orthorhombic Hf4Te5 in Pmmn, orthorhombic; r2SCAN+rVV10; calculated band gap: 0.00 eV
rhombohedral Ga2Cu2Ca5As4S2 in R3m, rhombohedral; DD-r2SCANH with spin-orbit coupling; calculated band gap: 0.51 eV
Cu2CoMnO4 in P2/m; r2SCAN+U; calculated band gap: 0.33 eV
monoclinic Mo3Cu8SO19F in Pm, monoclinic; hybrid DFT (HSE06); calculated band gap: 0.62 eV
triclinic Sn5Ni5K9O19 in P1, triclinic; r2SCAN+U; calculated band gap: 2.67 eV
monoclinic SnAs (tin arsenide) in C2/m, monoclinic; HSE06 with spin-orbit coupling; calculated band gap: 0.51 eV
tetragonal ZnCd2MgS4 in I-4, tetragonal; DD-r2SCANH with spin-orbit coupling; calculated band gap: 3.58 eV
tetragonal MnZnO2 in I-42d, tetragonal; hybrid DFT (HSE06); calculated band gap: 2.09 eV